Simulation summary

U₂RuPt₃Si₄ (uranium ruthenium platinum silicide) (space group P4̄m2) was studied in hybrid DFT (HSE06), where its calculated E_gap equals 0.00 eV.
Ca₂ZrVO₆ (calcium zirconium vanadium oxide) (space group C2/m) was studied in r2SCAN+U, where its calculated E_gap equals 1.02 eV.
intermetallic Y₄RuZn (space group C2/c) was studied in DFT (r2SCAN), where its calculated E_gap equals 0.00 eV.
intermetallic Sc₂MgIn₅ (space group Amm2) was studied in DFT (r2SCAN), where its calculated E_gap equals 0.00 eV.
intermetallic Y₆IrAg₅ (space group Cmmm) was studied in DFT (r2SCAN), where its calculated E_gap equals 0.00 eV.
Within hybrid DFT (HSE06), Fe-langasite Ba₃Fe₃NbSi₂O₁₄ is found to have a calculated E_gap of 4.02 eV.
Within hybrid DFT (HSE06), TlZrPS5 (space group P-1) is found to have a calculated E_gap of 2.42 eV.
intermetallic VW₂Mo (space group P4/mmm) was studied in DFT (r2SCAN), where its calculated E_gap equals 0.00 eV.
Within hybrid DFT (HSE06), Rb₂NiHCl₆ (space group C2/m) is found to have a calculated E_gap of 2.04 eV.
Within DFT (r2SCAN), Cs3AuSn4 (space group Pmmn) is found to have a calculated E_gap of 0.88 eV.
Within hybrid DFT (HSE06), Y₆GeTe₅ (space group C2/m) is found to have a calculated E_gap of 0.00 eV.
CaNi₂GeAs (space group I4mm) was studied in DFT (r2SCAN), where its calculated E_gap equals 0.00 eV.
TlSbO₃ (space group P6₃22) was studied in hybrid DFT (HSE06), where its calculated E_gap equals 3.23 eV.
CuPd₂F₆ (copper palladium fluoride) (space group C2/c) was studied in hybrid DFT (HSE06), where its calculated E_gap equals 2.81 eV.
Cs₂KAlCl₆ (cesium potassium aluminum chloride) (space group Fm3̄m) was studied in r2SCAN+rVV10, where its calculated E_gap equals 5.52 eV.
Within hybrid DFT (HSE06), Rb₃MgCd₂Br₉ (rubidium magnesium cadmium bromide) (space group P3̄m1) is found to have a calculated E_gap of 2.60 eV.
VIrSi (vanadium iridium silicide) (space group F4̄3m) was studied in hybrid DFT (HSE06), where its calculated E_gap equals 1.15 eV.
Within hybrid DFT (HSE06), Ra₂PrNbO₆ (radium praseodymium niobium oxide) (space group C2/m) (remark: 4f levels left out) is found to have a calculated E_gap of 4.42 eV.
Within hybrid DFT (HSE06), YAcWO6 (space group P312) is found to have a calculated E_gap of 4.69 eV.
Within hybrid DFT (HSE06), BaIn₂UBr₈ (barium indium uranium bromide) (space group P2/m) is found to have a calculated E_gap of 2.15 eV.
Within r2SCAN+rVV10, Na₃HgAs (sodium mercury arsenide) (space group P2₁/m) is found to have a calculated E_gap of 0.36 eV.
Within hybrid DFT (HSE06), intermetallic NiPd₂Pt₂ (space group R3̄m) is found to have a calculated E_gap of 0.00 eV.
Ca3Sc2Si3O12 (space group Ia-3d) was studied in hybrid DFT (HSE06), where its calculated E_gap equals 6.04 eV.
Within DFT (r2SCAN), BiRhTe (bismuth rhodium telluride) (space group Pmn2₁) is found to have a calculated E_gap of 0.00 eV.
Within hybrid DFT (HSE06), RbLi₂F₃ (rubidium lithium fluoride) (space group I4/mmm) is found to have a calculated E_gap of 9.48 eV.
LaNiN₃ (lanthanum nickel nitride) (space group C2/m) was studied in hybrid DFT (HSE06), where its calculated E_gap equals 1.10 eV.
Within r2SCAN+rVV10, C₁₆H₂₄N₂NiO₁₀S₂ (space group P1̄) is found to have a calculated E_gap of 3.09 eV.
KBa₂TcO₆ (potassium barium technetium oxide) (space group P2₁/c) was studied in hybrid DFT (HSE06), where its calculated E_gap equals 2.58 eV.
W2MoTe2Se4 (space group P3m1) was studied in hybrid DFT (HSE06), where its calculated E_gap equals 0.81 eV.
Within hybrid DFT (HSE06), Sc2CrVO6 (space group R3) is found to have a calculated E_gap of 3.18 eV.
Within hybrid DFT (HSE06), C₁₀H₁₄Cl₄CoN₄ (space group C2/c) is found to have a calculated E_gap of 3.99 eV.
Within hybrid DFT (HSE06), Cs₄As₃ (cesium arsenide) (space group Cmcm) is found to have a calculated E_gap of 0.75 eV.